Computed values

Task: estimate the DFT (PBEsol) result for the (001) facet of Ga5CuPd6 [P2/m, No. 10] (t_film = 6.1 Å).
Answer: surface energy σ 1.2 J/m2

Task: estimate the MACE-MPA-0 (machine-learned potential) result for RhLaAsO [P4/nmm, No. 129].
Answer: ΔE_f -2.0 eV per atom

Q: What does r2SCAN meta-GGA give for neutral antisite Si on the Co sublattice (12-fold site) in ZrCo6Si4 [P-6m2, No. 187] (33-atom supercell, elemental reference states)?
A: The ΔE_f is 0.9 eV.

Q: What does PET-OMAD-S (machine-learned potential) give for the (100) facet of Al4YMg [Immm, No. 71] (t_film = 11.2 Å)?
A: The surface energy σ is 1.1 J/m2.

Q: What does r2SCAN meta-GGA give for Ni replacing Zn (5-fold site) in Zn3AgAu4Sr2 [C222, No. 21] (substitution level 1/9)?
A: The ΔE_sub is 0.9 eV.

Q: What does WC give for neutral antisite As on the Sc sublattice (next to 4 As and 2 Se) in Sc2AsSe [P4/mmm, No. 123] (32-atom supercell, elemental reference states) (remark: doubtful: it includes the strain energy of another functional's geometry)?
A: The ΔE_f is 4.6 eV.

Task: estimate the HSE06 hybrid DFT result for the (100) facet of AlIn4Sb5 [I-4m2, No. 119] (t_film = 6.9 Å).
Answer: IP 5.0 eV

Task: estimate the HSE06 hybrid DFT result for the (110) surface of Ag5Cu [P4/mmm] (4.0 Å film) (remark: doubtful).
Answer: density of states within about 0.2 eV of the Fermi energy 0.262 states/eV per atom

Q: What does MACE-MPA-0 (machine-learned potential) give for a neutral vacancy on the Ti sublattice in Al3Co2Ti3 [P-62m, No. 189] (24-atom supercell, elemental reference states)?
A: The ΔE_f is 2.7 eV.

Task: estimate the mTASK result for the neutral Te self-interstitial in Ag2Te3Mo3O16 [C2, No. 5] (simulation box of 24 atoms) (remark: doubtful: a missing or small moment may come from starting with too little spin, or none).
Answer: total magnetic moment per cell 0.000 μ_B and maximum spin magnetic moment on a single atom 0.055 μ_B

Task: estimate the HISS+SOC result for RbC [Pnma].
Answer: computed band gap E_g 5.5 eV

Q: What does r2SCAN meta-GGA give for the (100) surface of CoSi [Pnma] (5.3 Å film)?
A: The net magnetization is 0.6 μB/atom.

Task: estimate the r2SCAN meta-GGA result for Ca2BeN2 [I4/mmm].
Answer: ΔE_f -1.2 eV per atom

Q: What does WC give for B4As3P [P-43m, No. 215]?
A: The harmonic average of the effective mass of holes over crystal directions is 0.251 m_e and the ΔH_mix relative to BP (F-43m) and BAs (F-43m) is 10.11 meV per atom.

Q: What does DFT (PBEsol) give for the neutral H interstitial in Ga2InP3 [P3m1, No. 156] (simulation box of 36 atoms) (remark: doubtful)?
A: The total magnetic moment per cell is 0.264 μ_B and the maximum spin magnetic moment on a single atom is 0.045 μ_B.

Task: estimate the DFT (PBEsol) result for Nb replacing Sn in SnSr2O4 [Cmce, No. 64] (substitution level 1/4) (remark: doubtful: the moment doesn't fit the electron count, so bands are partly filled on this k-mesh).
Answer: total magnetic moment per cell 0.833 μ_B and maximum spin magnetic moment on a single atom 0.390 μ_B